DFT results

Compound	Symmetry	System	Theory	Remark	net spin magnetisation per cell [Bohr magnetons]	Largest local spin magnetic moment μ_spin [Bohr magnetons]
perovskite barium zirconium sulfide	Pnma	Cl substituting for S (ClS) (4-fold site), 4.17% Cl substitution	PBEsol	doubtful	0.230	0.032